First-principles data

In₆NP₃As₂ in Cm
functional: PET-MAD-S 1.6 (machine-learned potential)
bulk modulus: 68 GPa

Cs2AgBiI5Br in I4mm
functional: DFT-r2SCAN
mean electron mass: 0.23 electron masses